First-principles data

- zinc-blende Si$_{0.5}$Ge$_{0.5}$ in F$\bar{4}$3m, point defect S$_{\mathrm{Si}}$, an ordered alloy, charge +1, spin 1/2, about Td symmetry, nucleus: S with 4 Ge at 2.51 Å, part of the defect, 2.51 Å from the atom with the most spin: PBEsol on HSE06 geometries (remark: the isotropic part lacks core polarization) isotropic ³³S hyperfine coupling a 319 MHz, axial ³³S hyperfine coupling b (A∥ = a + 2b) 0.00 MHz
- diamond (carbon), nearest-neighbor Al$_{\mathrm{C}}$–S$_{\mathrm{C}}$ pair, charge 0, spin 1/2, about Cs symmetry, nucleus: S with 3 C at 1.71 to 1.72 Å and 1 Al at 2.01 Å, part of the defect and with the most spin: HSE (remark: the isotropic part lacks core polarization) isotropic ³³S hyperfine coupling a 257 MHz, axial ³³S hyperfine coupling b (A∥ = a + 2b) 18.9 MHz
- gallium(III) phosphide (GaP), nearest-neighbor S$_{\mathrm{P}}$–S$_{\mathrm{P}}$ pair, charge +1, spin 1/2, about C2v symmetry, nucleus: S with 4 Ga at 2.38 to 2.53 Å, part of the defect, 2.53 Å from the atom with the most spin, mean of 2 alike: r2SCAN on HSE06 geometries (remark: this charge is never the stable one; the isotropic part lacks core polarization) isotropic ³³S hyperfine coupling a 115 MHz, axial ³³S hyperfine coupling b (A∥ = a + 2b) 6.05 MHz
- low quartz (silicon dioxide), nearest-neighbor S$_{\mathrm{O}}$–V$_{\mathrm{O}}$ pair, charge -1, spin 1/2, about C1 symmetry, nucleus: S with 2 Si at 2.07 to 2.15 Å, part of the defect, 2.15 Å from the atom with the most spin: DD-PBE0 on HSE06 geometries (remark: a lower, rearranged state exists; the isotropic part lacks core polarization) isotropic ³³S hyperfine coupling a -3.54 MHz, axial ³³S hyperfine coupling b (A∥ = a + 2b) 1.02 MHz
- monoclinic HfO2 in P21/c, Mg on Hf's site next to S on O's site, charge +1, spin 1/2, on the O site with 3 Hf at a mean 2.08 Å, about C1 symmetry, nucleus: S with 1 O at 1.61 Å, 1 Mg at 2.43 Å and 2 Hf at 2.70 to 2.95 Å, part of the defect and with the most spin: DD-PBE0 on HSE06 geometries (remark: this charge is never the stable one; the isotropic part lacks core polarization) isotropic ³³S hyperfine coupling a 88.4 MHz, axial ³³S hyperfine coupling b (A∥ = a + 2b) 66.5 MHz
- BN in F-43m, C on N's site next to S on N's site, charge +1, spin 1/2, about Cs symmetry, nucleus: S with 4 B at 1.79 to 1.81 Å, part of the defect, 2.5 Å from the atom with the most spin: r2SCAN on HSE06 geometries (remark: the isotropic part lacks core polarization) isotropic ³³S hyperfine coupling a 29.7 MHz, axial ³³S hyperfine coupling b (A∥ = a + 2b) 12.1 MHz
- β-gallia, nearest-neighbor Mg$_{\mathrm{Ga}}$–S$_{\mathrm{O}}$ pair, charge 0, spin 1/2, on the O site with 3 Ga at a mean 1.91 Å and the Ga site with 6 O at a mean 2.00 Å, about C1 symmetry, nucleus: S with 2 Ga at 2.21 to 2.33 Å, 1 O at 2.49 Å and 1 Mg at 2.55 Å, part of the defect and with the most spin: DD-PBE0 on HSE06 geometries (remark: this charge is never the stable one; the isotropic part lacks core polarization) isotropic ³³S hyperfine coupling a 58.2 MHz, axial ³³S hyperfine coupling b (A∥ = a + 2b) 63.3 MHz
- 4H-silicon carbide, nearest-neighbor Mg$_{\mathrm{Si}}$–S$_{\mathrm{C}}$ pair, 4H polytype, charge +1, spin 1/2, on the quasi-cubic site of C and the quasi-cubic site of Si, about C1 symmetry, nucleus: S with 3 Si at 2.16 to 2.17 Å and 1 Mg at 2.36 Å, part of the defect, 3.29 Å from the atom with the most spin: r2SCAN on HSE06 geometries (remark: the isotropic part lacks core polarization) isotropic ³³S hyperfine coupling a -2.68 MHz, axial ³³S hyperfine coupling b (A∥ = a + 2b) 0.50 MHz
- aluminum nitride (AlN), nearest-neighbor S$_{\mathrm{N}}$–S$_{\mathrm{N}}$ pair, charge -1, spin 1/2, about Cs symmetry, nucleus: S with 4 Al at 2.21 to 2.37 Å, part of the defect, 3.35 Å from the atom with the most spin: HSE (remark: the isotropic part lacks core polarization) isotropic ³³S hyperfine coupling a 0.54 MHz, axial ³³S hyperfine coupling b (A∥ = a + 2b) 0.07 MHz